InY3N4 (Pmmm, orthorhombic), neutral Y_{In} center, supercell size: 32 atoms, reference: pure elements; DFT-PBEsol; formation energy -4.1 eV
magnesium metasilicate (C2/m, monoclinic), neutral V_{O} center (next to 1 Mg and 2 Si), supercell size: 30 atoms, reference: pure elements; DFT-PBEsol; formation energy 6.6 eV
InAlB4N6 (Cm), neutral B vacancy (site 2 of 4), 36-atom cell, from the pure elements; DFT-PBEsol; formation energy 5.4 eV
SiSn (P3m1, trigonal), neutral Si_{i} center, Si-rich limit, 24-atom supercell; DFT-PBEsol; formation energy 2.8 eV
Zn3SSeTe (P3m1, trigonal), neutral V_{Se} center, supercell size: 24 atoms, reference: pure elements; PBE+D3 (remark: doubtful: it includes the strain energy of another functional's geometry); formation energy 3.4 eV
C (Fmmm), neutral O interstitial, 48-atom cell, from the pure elements; DFT (LDA) (remark: doubtful: it includes the strain energy of another functional's geometry); formation energy 1.0 eV
SrCu2Sb2 (P4/nmm), neutral Cu vacancy (4-fold site), 30-atom cell, from the pure elements; DFT (r2SCAN) (remark: doubtful: it includes the strain energy of another functional's geometry); formation energy 0.2 eV
Ge3Si3N8 (P-6, hexagonal), neutral N_{Ge} center, supercell size: 28 atoms, reference: pure elements; DFT (r2SCAN); formation energy 7.8 eV
full-Heusler NbFe2Al (Fm-3m), neutral Nb-on-Al antisite, 32-atom cell, from the pure elements; SevenNet-0 (machine-learned potential); formation energy 1.7 eV
NbWTe4 (P-6m2), neutral Nb vacancy, 24-atom cell, from the pure elements; MACE-MPA-0 (machine-learned potential) (remark: doubtful: it includes the strain energy of another functional's geometry); formation energy 2.7 eV
HgCdSe2 (P-4m2, tetragonal), neutral Hg_{Cd} center, supercell size: 32 atoms, reference: pure elements; PET-MAD-S 1.6 (machine-learned potential); formation energy 1.0 eV
YLi2 (Fd-3m, cubic), neutral O_{i} center, Y-rich limit, 24-atom supercell; MACE-MPA-0 (machine-learned potential); formation energy -5.8 eV
AlMo4Mg (C2/m, monoclinic), neutral Mo_{Mg} center, supercell size: 36 atoms, reference: pure elements; DFT-PBE (remark: doubtful: it includes the strain energy of another functional's geometry); formation energy -1.0 eV
Ti2TaNbSi4 (Pmmm, orthorhombic), neutral V_{Ti} center (next to 8 Si and 4 Ta), supercell size: 32 atoms, reference: pure elements; DFT-PBEsol; formation energy 2.3 eV
WC-type niobium mononitride (P-6m2, hexagonal), neutral N_{i} center, Nb-rich limit, 54-atom supercell; MACE-MPA-0 (machine-learned potential); formation energy 5.7 eV
hcp copper, neutral H_{i} center, supercell size: 36 atoms, reference: pure elements; MACE-MPA-0 (machine-learned potential); formation energy 0.2 eV
SiGe (Amm2), neutral Si-on-Ge antisite (next to 1 Ge and 3 Si), under -1.2% of biaxial strain in the (100) plane ({110} on the underlying cubic axes), 32-atom cell, Ge-rich; MACE-MPA-0 (machine-learned potential); formation energy -0.1 eV
W2NbSi6 (C2/m, monoclinic), neutral V_{Si} center (next to 5 Si and 5 W), supercell size: 27 atoms, reference: pure elements; DFT-PBE; formation energy 2.8 eV
SnSi5C6 (P3m1, trigonal), neutral Sn_{Si} center (site 4 of 5), supercell size: 48 atoms, reference: pure elements; DFT (r2SCAN) (remark: doubtful: it includes the strain energy of another functional's geometry); formation energy 2.5 eV
InAl4 (I4/mmm), neutral B interstitial, 25-atom cell, In-rich; DFT-PBE; formation energy 1.0 eV
CdZnTe2 (R3m, rhombohedral), neutral V_{Te} center (next to 1 Cd and 3 Zn), supercell size: 28 atoms, reference: pure elements; DFT-PBE; formation energy 2.5 eV
M'-yttrium tantalate (P2/c, monoclinic), neutral Y_{Ta} center, supercell size: 24 atoms, reference: pure elements; SevenNet-l3i5 (machine-learned potential); formation energy 4.2 eV
Mo3WS8 (Pmm2, orthorhombic), neutral V_{S} center (site 3 of 4), supercell size: 24 atoms, reference: pure elements; PBE+D3(BJ); formation energy 3.4 eV
B1 magnesia, neutral V_{O} center, O-rich limit, 54-atom supercell; PBEsol+D3(BJ) (remark: doubtful: it includes the strain energy of another functional's geometry); formation energy 7.3 eV
BaBrI, neutral V_{Br} center in a sheet, supercell size: 36 atoms, reference: pure elements; DFT-PBEsol; formation energy 4.2 eV
TlCu2Te2 (I4/mmm, tetragonal), neutral V_{Tl} center, supercell size: 25 atoms, reference: pure elements; rSCAN (remark: doubtful: it includes the strain energy of another functional's geometry); formation energy 0.4 eV
beta-AlGaO3, neutral V_{O} center (next to 1 Al and 3 Ga), supercell size: 30 atoms, reference: pure elements; r2SCAN+D3(BJ); formation energy 6.5 eV
Ag10Cu2Sn3Sb (Pm), neutral Ag vacancy (site 7 of 10), 32-atom cell, from the pure elements; DFT (r2SCAN) (remark: doubtful); formation energy 0.3 eV
nickel thiophosphate (C2/m, monoclinic), neutral C_{i} center, supercell size: 30 atoms, reference: pure elements; DFT (LDA) (remark: doubtful: it includes the strain energy of another functional's geometry); formation energy 2.2 eV
Sn3SiGe4 (Cm, monoclinic), neutral Sn_{Si} center, supercell size: 32 atoms, reference: pure elements; WC (remark: doubtful: it includes the strain energy of another functional's geometry); formation energy 0.1 eV
Ni5Zr (F-43m, cubic), neutral V_{Ni} center (6-fold site), Zr-rich limit, 24-atom supercell; PET-OMat-S (machine-learned potential); formation energy 1.2 eV
TiHfSi4 (Amm2, orthorhombic), neutral V_{Ti} center, supercell size: 30 atoms, reference: pure elements; PET-OMAD-S (machine-learned potential); formation energy 3.0 eV